Relaxed structures from a DFT study of the In vacancy at the P core of the perfect 60° dislocation in InP (F-43m)

They can include metastable forms and reference structures, such as a clean host or a free molecule. Learned potentials proposed many of the starting structures, and made any amorphous part.

The defect in the dipole's cell (In287P288, charge +1), relaxed in r2SCAN:
575
Lattice="19.6787 -20.5315 -0.9592 23.5939 20.5315 0.4259 0 0 16.707" pbc="T T T"
P 25.741 -0.467 -0.289
P 23.917 -3.841 -0.007
In 19.039 -2.967 -0.003
In 26.333 -2.984 -0.011
In 24.035 -16.696 0.138
In 24.111 -6.403 0.129
P 16.688 -3.867 0.097
P 31.575 -3.556 0.118
P 21.565 -17.544 0.174
In 16.828 -16.693 0.24
P 24.16 -14.117 0.216
In 26.6 -13.27 0.244
In 19.356 -13.244 0.246
P 26.647 -10.675 0.223
In 21.781 -9.818 0.212
P 21.704 -7.253 0.154
P 29.086 -7.172 0.177
In 16.894 -6.418 0.222
In 31.516 -6.21 0.22
P 16.965 -14.139 0.309
P 19.381 -10.683 0.258
In 29.072 -9.783 0.261
In 14.624 -9.874 0.367
P 14.546 -7.34 0.38
In 11.933 -3.076 0.352
In 34.213 -2.889 0.408
P 12.24 -10.719 0.488
In 9.766 -6.497 0.534
P 42.232 -0.472 0.542
P 9.625 -3.971 0.556
In 37.5 0.426 0.593
P 7.392 -7.316 0.7
P 35.023 -0.417 0.676
P 38.021 2.946 0.74
In 5.508 -2.922 0.785
In 33.452 4.053 0.918
In 35.858 7.292 0.854
P 6.45 -0.47 0.963
In 1.447 0.44 1.028
P 33.442 6.56 0.971
In 9.124 0.374 1.121
P 31.095 3.165 1.055
In 31.014 10.694 1.06
P 9.312 2.936 1.175
In 28.662 7.346 1.155
P 28.621 9.872 1.176
In 26.376 14.165 1.239
P 11.791 6.332 1.321
P 26.31 6.421 1.302
P 21.497 9.822 1.342
P 14.218 9.864 1.291
In 16.658 10.696 1.343
In 23.896 10.7 1.289
P 16.739 13.275 1.333
P 23.98 13.256 1.313
P 26.656 16.711 1.31
In 11.829 3.72 1.382
In 26.441 3.877 1.368
P 19.121 6.405 1.416
In 14.207 7.259 1.371
In 21.527 7.262 1.385
In 19.19 14.103 1.355
P 19.435 16.662 1.413
In 21.903 17.549 1.397
P 16.854 2.986 1.523
P 24.097 2.961 1.499
In 19.267 3.844 1.524
P 14.862 -0.49 1.71
In 17.241 0.443 1.748
P 22.133 -0.455 1.809
P 29.31 -0.415 1.753
In 24.507 0.431 1.767
In 31.427 0.849 2.036
P 20.259 -3.841 2.102
P 27.669 -3.794 2.111
In 15.446 -2.993 2.144
In 22.647 -2.982 2.058
In 30.115 -2.889 2.147
P 25.367 -7.241 2.228
In 20.48 -6.398 2.236
In 27.789 -6.371 2.247
P 17.968 -17.579 2.312
In 20.389 -16.67 2.259
P 20.538 -14.108 2.325
In 22.956 -13.246 2.296
P 22.995 -10.674 2.298
In 18.191 -9.822 2.348
In 25.414 -9.818 2.297
P 18.097 -7.267 2.309
P 32.732 -7.147 2.331
In 15.818 -13.255 2.405
P 15.817 -10.715 2.437
P 30.277 -10.704 2.364
In 13.324 -6.484 2.447
P 13.149 -3.948 2.407
In 35.209 -6.381 2.46
P 35.407 -3.805 2.5
In 37.934 -2.993 2.544
In 11.027 -9.88 2.565
P 10.963 -7.356 2.593
In 41.076 0.419 2.624
P 38.613 -0.492 2.665
In 6.277 -6.431 2.815
In 8.777 -3.139 2.818
In 34.067 0.673 2.801
In 36.964 3.904 2.837
P 6.383 -3.891 2.93
P 37.024 6.43 2.917
In 5.173 0.414 3.045
P 34.568 3.155 2.981
P 2.633 -0.444 3.097
In 32.259 7.368 3.072
P 32.211 9.883 3.13
P 5.538 2.971 3.204
In 29.916 4.035 3.155
P 29.87 6.545 3.229
In 8.03 3.766 3.265
P 8.125 6.361 3.303
In 27.446 10.722 3.277
P 27.481 13.261 3.329
P 9.629 -0.736 3.383
In 10.569 7.212 3.398
In 25.111 7.278 3.394
P 17.868 9.824 3.436
P 25.068 9.827 3.373
In 20.291 10.676 3.43
In 13.005 10.763 3.367
P 20.381 13.239 3.438
In 22.802 14.119 3.406
In 25.509 17.59 3.397
P 13.142 2.875 3.51
P 27.641 3.008 3.461
P 15.455 6.395 3.477
P 22.73 6.394 3.476
In 17.88 7.252 3.495
P 23.069 16.673 3.466
P 20.499 2.97 3.634
In 15.557 3.817 3.584
In 22.885 3.84 3.575
In 13.602 0.323 3.758
In 28.066 0.499 3.803
P 25.742 -0.467 3.887
P 18.475 -0.441 3.893
In 20.872 0.429 3.863
P 23.916 -3.842 4.167
In 19.015 -2.965 4.162
In 26.331 -2.984 4.165
P 21.551 -17.543 4.342
In 24.004 -16.674 4.329
P 21.702 -7.257 4.327
In 24.109 -6.406 4.303
P 16.66 -3.858 4.253
P 31.575 -3.56 4.292
In 16.834 -16.697 4.409
P 24.15 -14.103 4.387
In 26.59 -13.263 4.416
In 19.359 -13.248 4.419
P 19.38 -10.687 4.43
P 26.643 -10.673 4.393
In 21.781 -9.824 4.385
In 29.073 -9.792 4.436
P 29.085 -7.179 4.352
In 16.884 -6.41 4.39
In 31.515 -6.215 4.395
P 16.966 -14.142 4.479
In 14.621 -9.873 4.523
P 14.534 -7.336 4.511
P 12.24 -10.731 4.616
In 12.077 -3.167 4.579
In 34.214 -2.891 4.58
P 11.473 -0.715 4.586
In 9.804 -6.647 4.742
P 42.217 -0.474 4.698
P 35.03 -0.419 4.845
In 37.508 0.426 4.757
P 7.394 -7.35 4.882
P 9.794 -4.152 4.863
P 38.025 2.947 4.91
In 5.347 -2.943 5.038
In 35.86 7.281 5.009
In 33.452 4.048 5.089
P 33.443 6.555 5.14
In 1.417 0.447 5.17
P 31.096 3.157 5.225
In 31.007 10.663 5.239
P 6.091 -0.464 5.274
In 28.656 7.334 5.331
In 8.589 0.405 5.405
P 9.22 2.904 5.422
P 28.612 9.858 5.353
In 26.341 14.142 5.43
In 26.437 3.869 5.543
P 11.773 6.263 5.506
P 26.304 6.412 5.477
In 14.185 7.224 5.549
P 14.207 9.836 5.47
P 21.481 9.808 5.519
In 16.647 10.68 5.519
In 23.879 10.687 5.467
P 23.948 13.243 5.494
P 16.733 13.262 5.509
In 19.184 14.095 5.529
P 26.541 16.693 5.514
In 11.779 3.623 5.556
P 19.105 6.389 5.594
In 21.512 7.249 5.561
P 19.432 16.656 5.583
In 21.902 17.544 5.557
P 16.833 2.961 5.708
P 24.093 2.954 5.674
In 19.249 3.828 5.704
P 29.313 -0.419 5.927
In 24.499 0.424 5.94
P 14.829 -0.518 6.002
P 22.124 -0.461 5.979
In 17.217 0.418 5.97
In 22.639 -2.989 6.229
In 31.434 0.84 6.207
P 20.249 -3.845 6.267
P 27.668 -3.796 6.285
In 30.116 -2.892 6.322
In 20.387 -16.673 6.444
P 25.365 -7.243 6.401
In 20.474 -6.402 6.407
In 27.787 -6.373 6.42
In 15.509 -2.997 6.36
P 17.966 -17.58 6.489
P 20.536 -14.11 6.501
In 22.955 -13.248 6.485
P 22.992 -10.676 6.475
P 30.274 -10.714 6.539
In 18.187 -9.827 6.52
In 25.411 -9.82 6.474
P 18.089 -7.27 6.477
P 32.729 -7.154 6.505
In 15.817 -13.26 6.575
P 15.81 -10.719 6.6
In 13.365 -6.579 6.636
In 35.206 -6.385 6.634
P 13.256 -4.052 6.617
In 11.053 -10 6.736
P 35.404 -3.808 6.673
In 37.929 -2.994 6.713
P 11.022 -7.497 6.769
P 38.608 -0.493 6.835
In 41.071 0.419 6.794
In 6.265 -6.484 6.993
In 8.726 -3.257 6.979
In 34.076 0.67 6.972
In 36.965 3.904 7.008
P 6.332 -3.946 7.108
P 37.02 6.432 7.086
P 34.569 3.153 7.154
In 32.253 7.337 7.247
P 2.446 -0.434 7.309
In 4.886 0.485 7.307
In 29.914 4.016 7.328
P 32.211 9.848 7.305
P 5.478 3.002 7.405
P 29.862 6.524 7.403
In 7.968 3.827 7.487
P 8.1 6.401 7.489
P 25.055 9.815 7.549
In 27.432 10.703 7.453
In 13 10.755 7.542
P 27.462 13.24 7.508
P 9.364 -0.816 7.634
P 27.637 2.997 7.635
In 10.56 7.199 7.573
In 25.104 7.267 7.568
P 17.853 9.804 7.614
In 20.276 10.661 7.609
P 20.36 13.225 7.618
In 22.776 14.106 7.591
In 25.429 17.582 7.616
P 13.083 2.838 7.725
P 15.431 6.363 7.659
P 22.723 6.386 7.651
In 17.861 7.229 7.673
P 23.01 16.662 7.657
P 20.497 2.963 7.808
In 15.534 3.782 7.769
In 22.882 3.834 7.75
In 20.885 0.425 8.043
In 28.064 0.49 7.976
P 18.495 -0.454 8.083
P 25.739 -0.474 8.058
In 13.579 0.335 8.088
P 23.911 -3.847 8.34
In 26.328 -2.99 8.339
In 19.047 -2.975 8.354
P 21.538 -17.534 8.537
P 21.696 -7.259 8.502
P 29.086 -7.173 8.524
In 24.105 -6.41 8.478
P 16.699 -3.876 8.457
P 31.577 -3.557 8.467
In 16.832 -16.698 8.589
In 24.001 -16.672 8.572
P 24.146 -14.098 8.58
In 19.356 -13.252 8.599
In 26.583 -13.25 8.625
P 19.374 -10.688 8.607
P 26.641 -10.661 8.573
In 21.777 -9.825 8.563
In 29.071 -9.784 8.608
In 16.9 -6.43 8.576
In 31.517 -6.211 8.569
P 16.96 -14.14 8.658
In 14.632 -9.914 8.71
P 14.563 -7.383 8.712
In 12.046 -3.378 8.712
P 12.25 -10.765 8.823
In 34.219 -2.888 8.756
P 11.228 -0.912 8.828
In 9.811 -6.848 8.883
P 9.789 -4.371 8.925
P 42.154 -0.475 8.895
In 37.516 0.427 8.936
P 35.036 -0.417 9.021
P 7.376 -7.413 9.053
P 38.021 2.952 9.088
In 5.338 -2.959 9.222
In 35.866 7.252 9.199
In 33.452 4.038 9.267
P 33.442 6.543 9.32
In 1.327 0.47 9.412
P 31.095 3.15 9.403
In 30.991 10.607 9.413
P 5.876 -0.427 9.459
In 28.647 7.308 9.506
P 28.594 9.828 9.525
In 8.253 0.519 9.569
P 9.146 2.931 9.614
P 14.201 9.83 9.646
In 23.876 10.683 9.644
In 26.333 14.14 9.61
In 26.435 3.858 9.719
P 11.753 6.264 9.691
P 26.295 6.399 9.652
In 14.173 7.216 9.732
In 21.511 7.245 9.736
P 21.478 9.804 9.695
In 16.64 10.674 9.697
P 23.942 13.238 9.671
P 16.722 13.256 9.686
In 19.171 14.09 9.709
P 26.527 16.691 9.698
P 24.091 2.947 9.849
In 11.735 3.627 9.774
P 19.104 6.384 9.768
P 19.4 16.651 9.765
In 21.857 17.542 9.751
P 16.833 2.954 9.886
In 19.25 3.823 9.878
P 29.311 -0.421 10.103
In 17.226 0.414 10.142
In 24.507 0.419 10.116
P 14.826 -0.527 10.221
P 22.135 -0.467 10.156
In 22.65 -2.993 10.412
In 31.434 0.833 10.38
P 20.262 -3.851 10.461
P 27.668 -3.797 10.46
In 15.501 -3.025 10.534
In 30.116 -2.893 10.496
In 20.379 -16.673 10.64
P 25.365 -7.239 10.579
In 20.48 -6.408 10.591
In 27.788 -6.373 10.596
P 17.957 -17.578 10.674
P 20.534 -14.108 10.685
In 22.953 -13.241 10.673
P 22.99 -10.67 10.655
P 30.275 -10.689 10.711
In 18.188 -9.832 10.704
In 25.411 -9.815 10.656
P 18.095 -7.276 10.668
P 32.731 -7.142 10.681
In 15.817 -13.264 10.763
P 15.81 -10.723 10.802
In 13.368 -6.612 10.815
In 35.207 -6.379 10.813
P 13.253 -4.086 10.791
P 10.052 -0.957 10.822
In 11.054 -10.012 10.938
P 35.402 -3.803 10.855
In 37.926 -2.991 10.906
P 11.02 -7.509 10.977
In 8.836 -3.33 10.985
P 38.598 -0.489 11.027
In 41.059 0.422 11.007
In 6.287 -6.45 11.149
In 34.076 0.669 11.15
In 36.964 3.901 11.196
P 6.403 -3.916 11.262
P 34.567 3.152 11.336
P 37.019 6.428 11.285
In 32.253 7.328 11.427
P 2.416 -0.434 11.501
In 29.914 4.013 11.507
P 32.21 9.838 11.486
In 4.883 0.443 11.646
P 5.513 2.976 11.606
P 29.861 6.52 11.581
In 27.441 10.708 11.626
P 8.104 6.395 11.673
In 25.107 7.27 11.745
P 25.062 9.819 11.724
In 13.003 10.769 11.716
P 27.485 13.246 11.672
P 27.636 2.996 11.813
In 8.042 3.794 11.809
P 15.448 6.387 11.834
P 22.727 6.388 11.826
In 10.547 7.231 11.757
In 17.875 7.242 11.847
P 17.86 9.815 11.79
In 20.281 10.666 11.785
P 20.36 13.229 11.794
In 22.775 14.107 11.768
P 22.993 16.662 11.833
In 25.404 17.591 11.794
P 13.1 2.904 11.92
In 15.542 3.809 11.943
In 22.887 3.836 11.925
P 20.503 2.965 11.983
P 25.744 -0.473 12.237
In 20.895 0.427 12.213
In 28.068 0.49 12.155
P 18.507 -0.451 12.252
In 13.587 0.406 12.282
P 23.919 -3.846 12.523
In 19.037 -2.974 12.533
In 26.335 -2.989 12.518
P 16.683 -3.871 12.645
P 31.574 -3.554 12.646
P 21.544 -17.541 12.722
In 24.01 -16.674 12.729
In 21.781 -9.823 12.744
P 21.704 -7.258 12.685
P 29.086 -7.167 12.703
In 24.111 -6.409 12.659
In 31.516 -6.208 12.747
P 11.319 -0.904 12.689
In 16.828 -16.697 12.774
P 16.963 -14.142 12.843
P 24.155 -14.097 12.76
In 19.356 -13.25 12.78
In 26.598 -13.247 12.798
P 19.379 -10.688 12.788
P 26.643 -10.657 12.754
In 29.072 -9.778 12.787
In 16.892 -6.426 12.759
In 14.624 -9.89 12.904
P 14.546 -7.356 12.922
In 12.071 -3.366 12.891
In 34.214 -2.887 12.938
P 12.242 -10.74 13.037
In 9.8 -6.752 13.064
P 9.774 -4.264 13.091
P 42.181 -0.47 13.096
In 37.504 0.427 13.125
P 7.381 -7.385 13.219
P 35.025 -0.416 13.205
In 5.281 -2.887 13.339
P 38.019 2.949 13.274
In 33.452 4.044 13.449
In 35.861 7.273 13.393
P 6.265 -0.577 13.464
P 33.442 6.55 13.505
In 1.374 0.449 13.636
P 31.094 3.159 13.586
In 30.997 10.634 13.585
P 9.322 2.735 13.742
In 28.652 7.321 13.683
P 28.603 9.843 13.702
P 26.3 6.408 13.83
P 14.223 9.875 13.821
In 23.882 10.683 13.82
P 23.948 13.235 13.843
In 26.34 14.125 13.773
P 26.523 16.662 13.843
In 11.662 3.756 13.917
In 26.438 3.866 13.896
P 11.803 6.365 13.853
P 19.115 6.398 13.945
In 14.21 7.274 13.904
In 21.521 7.253 13.913
P 21.484 9.81 13.872
In 16.66 10.701 13.874
P 16.737 13.279 13.864
In 19.186 14.104 13.89
P 19.421 16.662 13.95
In 21.884 17.548 13.947
P 24.094 2.954 14.027
P 16.853 2.978 14.055
In 19.266 3.839 14.052
P 22.141 -0.461 14.331
P 29.31 -0.418 14.285
In 17.26 0.441 14.31
In 24.511 0.425 14.292
P 14.88 -0.492 14.355
P 9.922 -0.596 14.52
P 20.263 -3.847 14.634
P 27.67 -3.795 14.642
In 22.651 -2.988 14.588
In 31.428 0.844 14.568
In 15.475 -3.001 14.715
In 30.116 -2.89 14.677
In 20.382 -16.667 14.812
In 22.956 -13.241 14.844
P 22.995 -10.67 14.835
In 25.415 -9.815 14.836
P 18.099 -7.273 14.843
P 25.368 -7.239 14.761
In 20.481 -6.403 14.767
In 27.79 -6.371 14.777
P 17.961 -17.577 14.854
P 20.537 -14.105 14.863
In 15.816 -13.257 14.94
P 30.278 -10.68 14.893
In 18.19 -9.828 14.881
P 32.733 -7.136 14.86
P 15.814 -10.717 14.981
In 13.346 -6.529 15.017
In 35.21 -6.374 14.991
P 13.201 -3.996 15.033
P 35.404 -3.8 15.034
In 8.793 -2.986 15.037
In 11.035 -9.916 15.132
In 37.929 -2.99 15.084
P 10.984 -7.397 15.184
P 38.601 -0.489 15.208
In 41.061 0.422 15.19
In 6.301 -6.417 15.319
P 6.433 -3.884 15.345
In 34.068 0.672 15.333
In 36.962 3.905 15.376
P 34.566 3.154 15.516
P 37.021 6.432 15.466
In 5.209 0.38 15.551
In 32.257 7.359 15.607
P 2.622 -0.445 15.663
P 5.568 2.955 15.736
In 8.092 3.763 15.696
In 29.916 4.031 15.687
P 32.21 9.873 15.666
P 8.127 6.372 15.841
P 29.867 6.54 15.76
In 27.452 10.725 15.805
P 27.501 13.263 15.845
In 10.559 7.24 15.916
In 25.115 7.281 15.924
P 25.074 9.829 15.901
In 13.007 10.777 15.894
In 22.802 14.12 15.944
P 13.14 2.967 16.019
P 27.639 3.007 15.992
P 15.468 6.417 16.006
P 22.735 6.398 16.005
In 17.892 7.263 16.026
P 17.874 9.834 15.967
In 20.296 10.68 15.963
P 20.382 13.243 15.971
P 23.059 16.673 16.014
In 25.491 17.6 15.966
In 15.571 3.841 16.112
In 22.892 3.846 16.103
P 20.509 2.975 16.161
In 13.532 0.449 16.321
In 28.065 0.498 16.334
P 11.17 -0.663 16.352
P 18.525 -0.442 16.42
In 20.907 0.437 16.391
